Simulation summary

| formula | case | functional | remark | result |
|---|---|---|---|---|
| Ru(0001) (clean surface) | reaction [C5H6O2]H* + Ru(EtCp)2 → [C5H6O2]Ru(EtCp)* + EtCpH (Ru(EtCp)2 = bis(ethylcyclopentadienyl)ruthenium) at a full inhibitor layer of acetylacetone (enol) (bound by Hacac → C5H7O2* + ½ H2; 2.5 per nm²), 1.57 nm² cell, gas at 10 Pa | transition-state theory on r2SCAN+rVV10 | not checked against measurements; the product can fall back, so it assumes a further step that takes 1 s; with estimated vibrations | log₁₀ of the net reaction rate per surface site (s⁻¹) at 150 °C, side reactions ignored -22.6; log₁₀ of the net reaction rate per surface site (s⁻¹) at 250 °C, side reactions ignored -20.9; log₁₀ of the net reaction rate per surface site (s⁻¹) at 350 °C, side reactions ignored -17.9 |
| amorphous Si3N4 with 4.3 NH2 and 4.3 NH per nm² | reaction N-H* + Hf(OiPr)4 → N-Hf(OiPr)3* + iPrOH (Hf(OiPr)4 = tetraisopropoxohafnium) at a full inhibitor layer of acetic acid (bound by AcOH + NH2* → C2H3O2* + NH3; 4.3 per nm²), less one molecule per cell,, 1.16 nm² cell, gas at 10 Pa | transition-state theory on optB88-vdW//r2SCAN+rVV10 | not checked against measurements; crowded by its periodic images; its edge-sharing tetrahedra may be unusually reactive; one patch of a glass that a learned potential made; the slab has a lower form; with estimated vibrations | log₁₀ of the net reaction rate per surface site (s⁻¹) at 150 °C, side reactions ignored -0.5; log₁₀ of the net reaction rate per surface site (s⁻¹) at 250 °C, side reactions ignored -1.3; log₁₀ of the net reaction rate per surface site (s⁻¹) at 350 °C, side reactions ignored -2.1 |
| methylated a-SiO₂ slab modeling SiOCH, bearing 2.8 Si-CH₃ groups and 1.4 OH groups per nm² | reaction O-H* + MoO2Cl2 → O-MoO2Cl* + HCl at a full inhibitor layer of trimethoxy(propyl)silane (bound by Si(nPr)(OMe)3 + H* → SiC5H13O2* + CH4O; 0.7 per nm²), 1.45 nm² cell, gas at 10 Pa | transition-state theory on optB88-vdW//r2SCAN+rVV10 | not checked against measurements; one patch of a glass that a learned potential made; the slab may have a lower form; with estimated vibrations | log₁₀ of the net reaction rate per surface site (s⁻¹) at 250 °C, side reactions ignored -5.7; log₁₀ of the net reaction rate per surface site (s⁻¹) at 400 °C, side reactions ignored -4.5; log₁₀ of the net reaction rate per surface site (s⁻¹) at 550 °C, side reactions ignored -3.7 |
| W(110) (clean surface) | reaction HfCl4 → HfCl4* (between the inhibitors) at a full inhibitor layer of butyl(dimethylamino)dimethylsilane (bound by SiMe2(nBu)(NMe2) → SiC8H20N* + ½ H2; 2.0 per nm²), less one molecule per cell,, 1.48 nm² cell, gas at 10 Pa | transition-state theory on optB88-vdW//r2SCAN+rVV10 | not checked against measurements; from a constrained structure, not a true saddle; the top may be a constrained point on the way into the layer; with estimated vibrations | log₁₀ of the net reaction rate per surface site (s⁻¹) at 150 °C, side reactions ignored 4.1; log₁₀ of the net reaction rate per surface site (s⁻¹) at 250 °C, side reactions ignored 3.7; log₁₀ of the net reaction rate per surface site (s⁻¹) at 350 °C, side reactions ignored 3.1 |